Calculated properties

a shorted capacitor of wurtzite AlN (0001) between Pt(111) electrodes (8 cation planes thick, fcc Pt strained to fit the film, single domain, with 1/3 F added for each outermost cation at its top interface, polarized away from the top interface, at the interface that the polarization points away from) was studied in r²SCAN+rVV10 (remark: not checked against measurements; an interface reacted), where its max. height of film N above the film's terminating cation layer equals 2.14 angstrom.